Calculated properties

## tetragonal Al4Fe4Ga4Sc (I4/mmm)
vdW-DF-C09 results
electronic density of states near the Fermi level (within about 0.4 eV): 0.581 states/eV per atom
spin polarization ratio near the Fermi energy: -23.50 %
max. atomic spin moment m_s: 1.331 Bohr magnetons

## orthorhombic Ge3Mo12Pt (Pmmm), neutral molybdenum vacancy defect (Vac_{Mo}) (site 3 of 5), 32-atom cell
r2SCAN meta-GGA results
mean radial displacement of the defect's first coordination shell (positive outward): -0.025 Å
max. displacement of host atoms: 0.137 Å